DFT results

OH-terminated α-cristobalite SiO₂(101) with 4.9 OH nm⁻² as single silanols, reaction O-SnBr3* + H2O → O-SnBr2(OH)* + HBr (co-reactant's ligand exchange; following O-H* + SnBr4 → O-SnBr3* + HBr; the grafted Sn is bonded to one O of the surface), 1.63 nm² cell by r²SCAN+rVV10 (remark: charges from the smooth valence density) => Bader atomic charge on the reacting Sn centre at the saddle point 2.09 e, Bader atomic charge on the reacting Br centre at the saddle point -0.62 e
amorphous Ga-Zn oxide (Ga:Zn = 2:1), Zn atom (neighbours O at 1.89, 1.93 and 1.96 Å; nearest metal Zn at 2.90 Å; 2.07 Å from the defect) at an O vacancy (charge +1; the missing O was bonded to 2 Ga and 1 Zn; nearest metals Ga at 1.7 Å, Ga at 1.7 Å, Zn at 2.1 Å, Zn at 3.6 Å and Zn at 3.8 Å) by HSE06 on r²SCAN geometries (remark: not checked against measurements; a learned potential made the glass; the isotropic part lacks core polarization; this form is never the stable one in HSE06) => zinc-67 isotropic hyperfine constant -2.0 MHz, smallest-magnitude principal value of the ⁶⁷Zn hyperfine tensor 3.9 MHz, intermediate-magnitude principal component of the zinc-67 hyperfine interaction -4.2 MHz, largest-magnitude principal value of the ⁶⁷Zn hyperfine tensor -5.9 MHz
nitrogen substituting for oxygen together with added fluorine near the amorphous HfO₂/amorphous In₂O₃ interface, 2.3 Å into the amorphous In2O3 from interface 1 by DFT-HSE06 (remark: one site in one model; a metastable level; the glass itself may hold the carrier; includes a wider rearrangement of the stack; its depth differs with its charge; this method missed its lab check) => (+5/+4) charge transition level above the VBM of amorphous In₂O₃ 0.55 eV
non-crystalline In-Zn oxide of metal composition In:Zn = 2:1, O atom (bonded to 1 In and 3 Zn; to 2 In and 3 Zn without the defect; 3.71 Å from the defect) at interstitial H (charge -1; as H on metal; nearest metals In at 1.8 Å, Zn at 2.2 Å, Zn at 2.5 Å, In at 2.7 Å and In at 3.0 Å) by DFT-r2SCAN (remark: not checked against measurements; a learned potential made the glass; usually not the lowest form at this charge; includes a lasting rearrangement of the glass; without the cell's charged background, about 0.2 eV higher per unit of positive charge; with the core hole its sign may differ) => O 1s XPS binding energy shift (initial-state approximation) referenced to the mean of all O sites in the defect-free film -0.06 eV, initial-state ΔBE(O 1s) vs. the same atom without the defect 0.05 eV
wurtzite CdS, Pb substitutional on Cd by DD-RSH-CAM (remark: a further charge may be stable) => maximum stable charge state 2 e, q_min (lowest stable charge state) 0.00 e
O₄SiZr (I4₁/amd, No. 141), F substitutional on O, charge 0, spin 1/2, about Cs symmetry, nucleus: O with 1 Si at 1.63 Å and 2 Zr at 2.20 to 2.26 Å, 2.26 Å from the atom with the most spin by PBEsol on HSE06 geometries (remark: this charge is never the stable one; the sign means little, as η is near 1) => ¹⁷O quadrupolar coupling constant C_Q 2.75 MHz
H interstitial near the amorphous Al₂O₃/amorphous SiO₂ interface, 3.0 Å into the amorphous Al2O3 from interface 1, bonded to 1 O at charge +1, bonded to 2 Al at charge -1, Fermi level at the VBM of amorphous Al2O3, against H2 molecules by DFT-r2SCAN (remark: one site in one model; not checked against measurements) => E^f (q = -1) 3.55 eV
In₂O₃ in the amorphous state, In atom (bonded to 6 O at 2.08 to 2.39 Å), defect-free, quenched sample 5 by HSE06 on r²SCAN geometries (remark: such values missed their lab check, which had only other elements; a learned potential made the glass) => QCC C_Q for In-115 112 MHz
CaF₂ (Fm3̄m, No. 225), H interstitial, charge +1, D2h symmetry, atom: the defect's H, with 2 F and 2 Ca as neighbours by DFT-r2SCAN => largest principal self-force constant with all other atoms frozen 10.1 eV/Å², second-largest eigenvalue of the single-atom Hessian (all other atoms frozen) 9.78 eV/Å², lowest eigenvalue of the single-atom Hessian (all other atoms frozen) 3.56 eV/Å², E_ZP(H) − E_ZP(D) in the harmonic approximation 76 meV
the reaction Al(CH3)3* → Al(CH3)2* + CH3* on Al-terminated RuAl(100) precovered with 5.6 Cl per nm², 1.07 nm² cell by RPBE//rev-vdW-DF2 (remark: this method puts whole depositions too far uphill; the search may have missed a lower arrangement of the layer) => energy of reaction with all species adsorbed separately -0.39 eV
amorphous multicomponent oxide with In, Ga and Zn cations in a mole ratio of 1:3:6, O atom (bonded to 4 Zn; 3.35 Å from the defect) at interstitial H (charge +1; as a hydroxyl; nearest metals Ga at 2.4 Å, Ga at 2.5 Å, Zn at 2.6 Å, Zn at 2.7 Å and Ga at 2.9 Å) by LAK on r²SCAN geometries (remark: such values missed their lab check; a learned potential made the glass) => ¹⁷O quadrupole coupling C_Q (eQV_zz/h) 1.54 MHz
clean TiN(100) surface, ordered monolayer of the alkyne C12H5F17 (R-C≡CH → RCC* + ½ H2, R = 1H,1H,2H,2H-perfluorodecyl), 3.2 molecules per nm², 2 per cell by rev-vdW-DF2 (remark: this kind of calculation missed its lab check) => ML thickness (top atom of uncoated substrate to top atom of film, leaving out H) 14.7 angstrom